DFT results

Rb$_{2}$PtICl$_{3}$ in No. 38 was studied in PBEsol, with HSE06's band energies, where its momentum relaxation time of holes equals 1 fs, its hole mobility from full matrix elements, along the best axis equals 2 cm²/(V s), its holes' density-of-states mass on HSE06's bands equals 4.22 mₑ, its size of the Seebeck coefficient with 10¹⁸ holes per cm³, by that model equals 670 μV/K and its weighted hole mobility, the mobility times the density-of-states mass to the power 3/2 equals 8 cm²/(V s).